Simulation summary

At the r2SCAN+rVV10 level, the (010) surface of LiGaO2 [Pna21] shows an E_surf of 1.57 J/m^2. At the r2SCAN level, the Ti3Ta2B6(010) surface [Cmmm] shows an E_surf of 3.23 J/m^2. According to r2SCAN, the Sc2ZnN(130) surface [Cmcm] has an E_surf of 1.47 J/m^2. At the r2SCAN level, the MnCu8(211) surface [I4/mmm] shows an E_surf of 1.73 J/m^2. At the r2SCAN level, the Ni2ZnSi2(02-21) surface [P-3m1] (treated as non-magnetic) shows an E_surf of 1.51 J/m^2. According to r2SCAN+rVV10, the RbNaTe(001) surface [P4/nmm] has an E_surf of 0.21 J/m^2. According to r2SCAN, the ScInO3(10-10) surface [P6_3cm] has an E_surf of 1.04 J/m^2. According to r2SCAN, the CuMnHfS4(010) surface [Imma] has an E_surf of 0.60 J/m^2.